According to HSE06, CaMg2SbI3 (P-3m1) has a calculated E_g (direct) of 2.54 eV.
According to r2SCAN, hexagonal Hf2ZrTiWC5 (P63mc, no. 186) (remark: with spin-orbit coupling) has a formation energy ΔE_cp relative to the most competing phases of 52 meV/atom.